According to PET-OMAD-S+D3(BJ) (machine-learned potential), WMoS4 (P-6m2) (+1.5% uniaxial strain along [0001], other dimensions held) (remark: without LO-TO splitting) has a highest zone-center phonon of 466 cm-1.
According to GGA-PBEsol, ordered Al0.4Sc0.6N (Immm) has a hole mass (harmonic mean over directions) of 0.406 m_e.
At the LDA level, InGaAl2Sb4 (Pmm2) shows an electron effective mass of 0.12 m_e.
According to GGA-PBEsol, PdPtSi2 (Pmn21) (-0.5% uniaxial strain along [100]) has a lattice constant a of 3.542 Å, a lattice constant b of 5.554 Å, a lattice constant c of 5.979 Å, a density of 10.10 g/cm³, a mean distance to the nearest neighbour of 2.424 Å and a shortest distance from Pt to its first shell of neighbours of 2.432 Å.
At the GGA-PBE level, CoFe2Ti (Amm2) shows a theoretical gap between filled and empty bands at the mesh's k-points, which can be wider than the band gap (0 if under 0.1 eV) of 0.00 eV.
At the GGA-PBEsol level, ordered HfSnS3.5Te0.5 (Cm) (at 2 GPa) shows a volume of 22.7 Å³/atom.
At the GGA-PBE level, BaNi2GaSi (I4mm) shows a volume of 20.3 Å³/atom.
According to LDA, RuLaBa2O6 (R-3) (remark: doubtful: it includes the strain energy of another functional's geometry) has an energy relative to the P-1 structure of 0.14 meV/atom.
According to GLLB-SC, ZnCa2N2 (I4/mmm) (+2.4% biaxial strain in the (001) plane, other dimensions held) has an electron effective mass of 0.44 m_e.
According to MACE-MPA-0 (machine-learned potential), Co6MoTa (P4/mmm) (+4.5% biaxial strain in the (001) plane) has a volume of 12.4 Å³/atom.
According to LDA, MoTiSe4 (P-6m2) (+2% uniaxial strain along [0001], other dimensions held) (remark: doubtful) has a density of states within about 0.2 eV of the Fermi level of 0.222 states/eV per atom.
At the PET-MAD-S 1.6 (machine-learned potential) level, TaWMoN3 (R3) (remark: without LO-TO splitting) shows a highest zone-center phonon of 504 cm-1.
At the MACE-MPA-0 (machine-learned potential) level, YGa3InN5 (Imm2) (remark: without LO-TO splitting) shows a highest zone-center phonon of 581 cm-1.
According to GGA-PBEsol, ordered Sn0.25Si0.75 (P-4m2) (+5.4% shear strain between [100] and [001]) has a mean distance to the nearest neighbour of 2.415 Å, a shortest distance from Si to its first shell of neighbours of 2.366 Å and a longest distance from Si to its first shell of neighbours of 2.584 Å.
At the MACE-MPA-0 (machine-learned potential) level, LaCrO3 (lanthanum chromite) (R-3c) (+0.75% uniaxial strain along [0001]) shows an energy relative to the unstrained cell of 0.385 meV/atom and a uniaxial stress, positive in tension of 1.338 GPa.
At the GGA-PBEsol level, Sc2InYO6 (R32) (at 16 GPa) shows a change in volume of -8.320 %.
At the PBE+D3(BJ) level, BiSb3Se2Te4 (Pm) shows a density of 6.830 g/cm³, a mean distance to the nearest neighbour of 2.988 Å, a lattice constant a of 7.308 Å, a lattice constant b of 4.215 Å, a lattice constant c of 10.10 Å and a β of the conventional cell of 103.9 °.
At the r²SCAN level, MoRuPt4Si6 (Pm) (+3.38% shear strain between [010] and [001]) shows a density of states within about 0.4 eV of the Fermi level of 0.270 states/eV per atom.
According to vdW-DF-cx, Be3CdS2Te2 (R3m) has a formation energy of -0.52 eV/atom.
At the GFN1-xTB (tight binding) level, ordered In0.8Al0.2P (R3m) shows a bulk modulus of 68 GPa.
At the r2SCAN+rVV10 level, PtWS2Se2 (C2/m) shows a lattice constant a of 12.56 Å, a lattice constant b of 3.484 Å, a lattice constant c of 6.315 Å, a density of 8.069 g/cm³, a mean distance to the nearest neighbour of 2.441 Å and a β of the conventional cell of 116.5 °.
According to GGA-PBE, GeSi2N4 (P21/m) (-2% biaxial strain in the (001) plane) has a longest distance from Ge to its first shell of neighbours of 1.852 Å and a strain normal to the (001) plane of 1.449 %.
According to GGA-PBE, AlGaO3 (Cm) (-3% biaxial strain in the (010) plane, other dimensions held) has an energy relative to the unstrained cell of 26.83 meV/atom and a mean in-plane stress, positive in tension of -14.27 GPa.
According to GW (G0W0@PBE), Al2InN3 (P3m1) has a theoretical smallest direct gap of 2.098 eV.